Computed values

| Compound | System | Theory | Remark | Result |
|---|---|---|---|---|
| TiN(111) capped by 1 ML O in the next-layer N positions, with one in three O bearing H | reaction O-H* + MoCp2H2 → O-MoH(C5H5)2* + H2 (MoCp2H2 = bis(cyclopentadienyl)dihydridomolybdenum), 0.93 nm² supercell | r2SCAN+rVV10 | not checked against measurements | reaction energy (from the separated reactants to the separated products) 0.71 eV |
| pristine Mo(110) surface | reaction C5H5* + H* → CpH (ligand's removal by adsorbed hydrogen; following CpH → C5H5* + H*), 1.12 nm² surface cell | r2SCAN+rVV10 | not checked against measurements | reaction energy (to the separated products) 3.57 eV; reaction energy (to the adsorbed products, before desorption) 0.80 eV; desorption energy of the gaseous product 2.77 eV |